Computed values

PBEsol+DMFT gives GaMn$_3$ (space group No. 194) (remark: not the ground state) a maximum PM-phase persistent d-shell moment of 1.464 μ_B, a max. d-shell μ$_{inst}$ of 2.411 μ_B and a mass enhancement factor of 3.342. PBEsol+DMFT predicts that the (100) surface of Ga$_5$Mn$_2$ (space group No. 127) (4.3 Å film) has a maximum PM-phase persistent d-shell moment of 3.395 μ_B and a max. d-shell μ$_{inst}$ of 3.572 μ_B. PBEsol+DMFT gives the point defect Ru$_\text{Te}$ in paratellurite (O$_2$Te) (1 in 8) a maximum PM-phase persistent d-shell moment of 1.760 μ_B and a max. d-shell μ$_{inst}$ of 2.094 μ_B. PBEsol+DMFT predicts that C$_3$NbSe$_6$Ta$_5$ (space group No. 8) has a maximum PM-phase persistent d-shell moment of 0.079 μ_B, a max. d-shell μ$_{inst}$ of 1.674 μ_B and a mass enhancement factor of 1.010.